## Ca4NAsTe (Cmcm), S substituting for As, 1 in 4
BEEF-vdW results
remark: doubtful: it includes the strain energy of another functional's geometry
substitution energy E_sub: -0.46 eV

## Ca5Se4Te (I4/m), (001) surface, 9.0 Å film
HSE06 results
surface formation energy: 0.36 J m-2